First-principles data

compound & method & remark & Ta interstitial/interstitialcy migration energy, [1̄21̄3̄] direction [eV] & migration barrier of the Ta interstitial or interstitialcy (in the plane, perpendicular to [-12-1-3]) [eV] \\
\hline
Ta diffusion along the (21-31) twin boundary in hcp Ru & RPBE & the same calculation in r2SCAN missed its lab check; may depend on the cell's width & 1.71 & 1.71 \\